Simulation summary

With ωB97X-D3(BJ), we obtain for gaseous Y(MeCp)⁻ (doublet, anion of: (methylcyclopentadienyl)yttrium) a Hirshfeld charge on the Y atom of -0.44 e, a Hirshfeld charge on the methylcyclopentadienyl ligand of -0.56 e, a Hirshfeld spin population on the Y atom of 0.74 and a Hirshfeld spin population on the methylcyclopentadienyl ligand of 0.27. Calculations on gaseous Y(SH)2⁺ (singlet, cation of: bis(sulfanyl)yttrium) with ωB97X-D3(BJ) yield a Hirshfeld charge on the Y atom of 1.19 e and a Hirshfeld charge on each sulfanyl ligand of -0.09 e. Calculations on gaseous Y(SH)⁻ (doublet, anion of: (sulfanyl)yttrium) with ωB97X-D3(BJ) yield a Hirshfeld charge on the Y atom of -0.56 e, a Hirshfeld charge on the sulfanyl ligand of -0.44 e, a Hirshfeld spin population on the Y atom of 0.96 and a Hirshfeld spin population on the sulfanyl ligand of 0.04. Calculations on gaseous YBr2⁻ (singlet, anion of: yttrium dibromide) with ωB97X-D3(BJ) yield a Hirshfeld charge on the Y atom of -0.14 e and a Hirshfeld charge on each Br atom of -0.43 e.